Calculated properties

formula & system & theory & remark & result \\
\hline
Si$_{0.5}$Ge$_{0.5}$(100) with all dimers as OH–Si–Ge–H, alternating in orientation along the row & Cl atom (bonded to H and 3 F) of intact adsorbed ClF3, surface coverage 0.82 nm⁻² & PBEsol ΔSCF on r2SCAN+rVV10 geometries & not checked against measurements; one random arrangement of the alloy; at best metastable, as a reacted form is lower; less sure, as electrons probably drifted into a level that the hole pulls down & Cl 2p3/2 CLS relative to Cl coordinated to 3 F in an isolated ClF$_3$ molecule -6.39 eV \\
($\bar{1}$11)-oriented monoclinic HfO$_2$ after surface hydroxylation (2.3 × 10¹⁴ terminal and 2.3 × 10¹⁴ bridging OH groups/cm²) & Cl atom (bonded to Si, and to Hf of the surface; Cl-Si 2.14 Å, Cl-surface Hf 2.96 Å) of intact adsorbed SiMeCl3, surface coverage 0.76 nm⁻² & PBEsol ΔSCF on r2SCAN+rVV10 geometries & not checked against measurements; at best metastable, as a reacted form is lower & core-level Cl 2p3/2 binding-energy shift (relative to Cl bonded to Si in gaseous SiMeCl3) -1.38 eV \\
pristine (010) facet of Pnma NiSi (smallest lattice constant b) & Cl atom (in Cl4W; bonded to W, and to Si of the surface) of reacted WCl5 (split into Cl4W (on Ni and Si) and Cl (on Si)), surface coverage 0.89 nm⁻² & RPBE ΔSCF on r2SCAN+rVV10 geometries & not checked against measurements; the thin slab distorts; the surface is metastable, as it has a lower form; other products may be lower & Cl 2p3/2 BE shift (after adding the work function of the surface without adsorbates, reference: Cl attached to H in HCl vapor) -3.73 eV \\
β-Si$_3$N$_4$(0001) slab terminated by 6.0 NH$_2$ and 6.0 NH per square nanometer of surface & Cl atom (in Cl2OV; bonded to V; one of 2 alike) of the adsorbed product of the step N-H* + VOCl3 → N-VOCl2* + HCl, surface coverage 0.67 nm⁻² & PBEsol ΔSCF on r2SCAN+rVV10 geometries & not checked against measurements; the product may have lower forms; less sure, as electrons probably drifted into a level that the hole pulls down & Cl 2p3/2 BE shift (reference: Cl attached to V in VOCl$_3$ vapor) -3.03 eV \\
pristine Ir(111) & Cl atom (in Cl4W; bonded to W) of the adsorbed product of the step WCl5 → WCl4* + Cl*, surface coverage 0.98 nm⁻² & RPBE ΔSCF on r2SCAN+rVV10 geometries & not checked against measurements; the product may have lower forms & Cl 2p3/2 BE shift (after adding the work function of the surface without adsorbates, reference: Cl attached to H in HCl vapor) -3.80 eV \\
bare, distorted (100) surface of cubic TaN & Cl atom (bonded to Ta of the surface) of reacted InCl3 (split into Cl2In (on Ta) and Cl (on Ta)), surface coverage 0.65 nm⁻² & PBEsol ΔSCF on r2SCAN+rVV10 geometries & not checked against measurements; the thin slab distorts; the surface is metastable, as it has a lower form; the slab is probably too thin, so it may be 0.4 eV off; other products may be lower & Cl 2p3/2 BE shift (after adding the work function of the surface without adsorbates, reference: Cl attached to In in InCl$_3$ vapor) -4.08 eV \\
bare wurtzite ZnO(10-10) & Cl atom (bonded to 2 Zn of the surface) of reacted HCl (split into Cl (on Zn) and H (on O)), coverage 0.75 per nm² & r2SCAN ΔSCF on r2SCAN+rVV10 geometries & not checked against measurements; other products may be lower & Cl 2p3/2 BE shift (reference: Cl attached to H in HCl vapor) -3.63 eV; initial-state contribution to the Cl 2p3/2 core-level shift relative to Cl bonded to H in gas-phase HCl -0.88 eV; core-hole screening part of the Cl 2p3/2 CLS relative to Cl bonded to H in an isolated HCl molecule -2.75 eV \\
bare CoSi2(111), ending in a Si-Co-Si trilayer & Cl atom (in Cl3Ta; bonded to Ta, and to Co and Si of the surface) of reacted TaCl5 (split into Cl3Ta (on Co and Si), Cl (on Si) and Cl (on Co and Si)), coverage 0.91 per nm² & r2SCAN ΔSCF on r2SCAN+rVV10 geometries & not checked against measurements; other products may be lower & ΔE$_B$(Cl 2p3/2) + Φ(adsorbate-free surface), relative to the average over 5 Cl bonded to Ta in gaseous TaCl$_5$ -1.31 eV; initial-state part of the Cl 2p3/2 shift (relative to Cl bonded to Ta in gaseous TaCl5, a mean over 5 such atoms, after adding the adsorbate-free surface's work function) 1.33 eV; final-state (screening) part of the Cl 2p3/2 shift (relative to Cl bonded to Ta in gaseous TaCl5, a mean over 5 such atoms, after adding the adsorbate-free surface's work function) -2.64 eV \\
AlN(0001) with 75% OH and 25% H$_2$O on the top-layer Al sites & Cl atom (bonded to B; accepting 2 H bonds from O; one of 3 alike) of intact adsorbed BCl3, surface coverage 1.00 nm⁻² & r2SCAN ΔSCF on r2SCAN+rVV10 geometries & not checked against measurements; the slab has an unscreened polarization field; the surface is metastable, as it has a lower form; a bond of the surface opens & Cl 2p3/2 BE shift (reference: Cl attached to B in BCl$_3$ vapor) -3.02 eV; initial-state contribution to the Cl 2p3/2 core-level shift relative to Cl bonded to B in gas-phase BCl$_3$ -1.61 eV; core-hole screening part of the Cl 2p3/2 CLS relative to Cl bonded to B in an isolated BCl$_3$ molecule -1.41 eV \\
bare Co(0001) & Cl atom (in AlCl2; bonded to Al) of the adsorbed product of the step AlCl3 → AlCl2* + Cl*, coverage 1.19 per nm² & r2SCAN ΔSCF on r2SCAN+rVV10 geometries & not checked against measurements; the product may have lower forms & Cl 2p3/2 BE shift (after adding the work function of the surface without adsorbates, reference: Cl attached to Al in AlCl$_3$ vapor) -2.45 eV; Cl 2p3/2 BE shift, initial-state part (adsorbate-free surface WF added, reference: Cl bonded to Al in gas-phase AlCl$_3$) -0.34 eV; electronic relaxation part of the work-function-corrected chlorine 2p3/2 XPS shift vs. Cl attached to Al in AlCl$_3$ vapour (Φ of the adsorbate-free surface added) -2.11 eV \\
adsorbate-free hexagonal La$_2$O$_3$(0001) & Cl atom (bonded to Mo) of intact adsorbed MoO2Cl2, surface coverage 0.83 nm⁻² & HSE06 ΔSCF on r2SCAN+rVV10 geometries & not checked against measurements; a little less sure, as it converged slowly & Cl 2p3/2 BE shift (reference: Cl attached to Mo in MoO$_2$Cl$_2$ vapor) -3.55 eV \\